DFT results

Al₆PAs₅ (100) surface in C2, 12.0 Å thick | MACE-MPA-0 (machine-learned potential) | surface formation energy 0.64 J/m2
V₄MoMn₅ (110) surface in P4/mmm, 4.0 Å thick | SevenNet-l3i5 (machine-learned potential) | surface formation energy 2.83 J/m2
In₃Sb₂ (101̄0) surface in P3̄m1, 12.7 Å thick | DFT (PBEsol) | surface formation energy 0.52 J/m2
WRu2Ga in P4/mmm, (110) surface, 4.2 Å film | hybrid DFT (HSE06) (remark: doubtful: it includes the strain energy of another functional's geometry) | surface formation energy 2.41 J/m2
tetragonal pentavanadium trisilicide (101) surface, 10.4 Å thick | DFT (PBEsol) | surface formation energy 2.62 J/m2
YHf4Ru5 in P4/mmm, (110) surface, 9.1 Å film | DFT (r2SCAN) | surface formation energy 2.38 J/m2
Fe2C in Pbcm, (010) surface, 7.3 Å film | DFT (PBEsol) | surface formation energy 3.38 J/m2
CoAu₂Zn₅ (100) surface in I4/mmm, 7.9 Å thick | DFT (PBEsol) | surface formation energy 1.28 J/m2
TiAuAl (110) surface in I4mm, 6.2 Å thick | rVV10+SOC (remark: doubtful: it includes the strain energy of another functional's geometry) | surface formation energy 1.60 J/m2
KHgS (001) surface in C2/m, 7.1 Å thick | DFT (r2SCAN) | surface formation energy 0.20 J/m2
In₂AlN₃ (101̄0) surface in P3̄m1, 10.9 Å thick | DFT (PBEsol) | surface formation energy 2.10 J/m2
RuPt (110) surface in P4/nmm, 3.8 Å thick | hybrid DFT (HSE06) (remark: doubtful: it includes the strain energy of another functional's geometry) | surface formation energy 2.59 J/m2
NaO₂Cl (100) surface in C2/c, 14.5 Å thick | DFT (r2SCAN) | surface formation energy 0.25 J/m2
TaNbIn (100) surface in I4mm, 6.9 Å thick | r2SCAN+rVV10+SOC (remark: doubtful: it includes the strain energy of another functional's geometry) | surface formation energy 2.56 J/m2
Co₂PdNi₄ (112̄0) surface in R3̄m, 5.0 Å thick | DFT (r2SCAN) | surface formation energy 2.16 J/m2
KScO₂ (112̄0) surface in P6₃/mmc, 8.0 Å thick | SG4 (remark: doubtful: it includes the strain energy of another functional's geometry) | surface formation energy 0.96 J/m2
Pd₂Au₂Al (110) surface in I4/mmm, 8.2 Å thick | DFT (r2SCAN) | surface formation energy 1.29 J/m2
beta-LAH (001) surface, 5.2 Å thick | PET-OMAD-S (machine-learned potential) | surface formation energy 0.24 J/m2
Sc3RhAl3Si2 in P-62m, (10-10) surface, 17.1 Å film | DFT (PBEsol) | surface formation energy 1.66 J/m2
In₃AsS₂ (010) surface in Immm, 11.1 Å thick | PET-MAD-S 1.6 (machine-learned potential) | surface formation energy 0.30 J/m2
BaPt (112̄0) surface in P6₃/mmc, 10.0 Å thick | DFT (PBEsol) | surface formation energy 0.70 J/m2
Mg3TaPd4 in P4/mmm, (110) surface, 8.3 Å film | DFT (r2SCAN) | surface formation energy 1.51 J/m2
Sr₂Ca₂In₂N (110) surface in I4₁/amd, 7.3 Å thick | r2SCAN+D3(BJ)-ATM (remark: doubtful: it includes the strain energy of another functional's geometry) | surface formation energy 0.88 J/m2
Ta₄NiP (101) surface in P4/mcc, 7.6 Å thick | rMS-RPBEl (remark: doubtful: it includes the strain energy of another functional's geometry) | surface formation energy 2.58 J/m2